Simulation summary

According to DFT (PBEsol), Sr$_2$ZrTiO$_6$ [P4/mcc] has an atomic volume of 12.8 A^3/atom. At the DFT (PBEsol) level, In$_2$Ga$_2$P$_3$As [Pm] (remark: doubtful: the gap is so narrow that the bands may be inverted) shows a hole conductivity effective mass (directional harmonic mean) of 0.093 m_e. According to MACE-MPA-0+D3(BJ) (machine-learned potential), InAl$_2$As$_2$Sb [Imm2] (in the GaAl$_2$As$_2$Sb lattice) has a lowest Γ-point phonon frequency excluding acoustic modes (imaginary reported as negative) of 56.30 1/cm. At the DFT (PBEsol) level, SnGeO4 [Cmmm] (-1% biaxial strain in the (001) plane) shows an atomic volume of 10.7 A^3/atom. According to DFT-LDA, HfZr$_2$TiO$_8$ [Pmm2] (pressure: 10 GPa) has a computed minimum direct band gap of 2.901 eV. According to DFT (PBE), Cu$_2$GeHfO$_4$ [P$\bar{3}$m1] has an atomic volume of 14.0 A^3/atom. At the DFT (PBE) level, a sheet of Sn$_2$GeMgO$_4$ (uniaxial strain ε$_{xx}$ = +1.6%, x ∥ shortest lattice vector) shows a conduction-band effective mass of 1.69 m_e. At the GW (G0W0@PBEsol) level, Mg$_2$CdZnO$_4$ [P3m1] (pressure: 3 GPa) shows a computed energy gap of 2.20 eV. At the DFT (PBEsol) level, BiPO4 [Cmcm] (at 12 GPa) shows a distance from P to its farthest first-shell neighbor of 1.538 angstrom and a ΔV/V$_0$ of -9.525 %. At the DFT (PBEsol) level, AuNiPdSn [P3m1] shows a ΔH$_f$ of -0.07 eV per atom. At the r²SCAN+D3(BJ) level, ZrCl$_4$ [P2/c] (pressure: 6 GPa) (remark: doubtful) shows a hole conductivity effective mass (directional harmonic mean) of 1.214 m_e. According to MACE-MPA-0 (machine-learned potential), vacancy-ordered double perovskite Cs2PbCl6 [Fm-3m] has a ΔH$_f$ of -1.48 eV per atom. According to DFT (PBEsol), RuCoSi$_4$ [R$\bar{3}$m] (pressure: 2.5 GPa) has an average DOS within approximately ±0.2 eV of the Fermi level of 0.351 states/eV per atom. At the PET-OMat-S (machine-learned potential) level, Ni$_4$AgCuSn$_2$ [P4/mmm] shows a lowest Γ-point phonon frequency excluding acoustic modes (imaginary reported as negative) of 56.49 1/cm. According to DFT (PBEsol), simple cubic Ge has an a-axis length of 2.667 angstrom, a D$_{calc}$ of 6.361 g/cc, a mean nearest-neighbour (NN) spacing of 2.667 angstrom and a shortest Ge–X distance (X any atom) of 2.667 angstrom. Experiment gives Ge (cubic, Fd-3m) a density of 5.33 g/cm³ (298 K). According to DFT (PBEsol), Nb$_2$WMoTe$_8$ [Pmm2] (remark: doubtful) has an average DOS within approximately ±0.4 eV of the Fermi level of 0.512 states/eV per atom.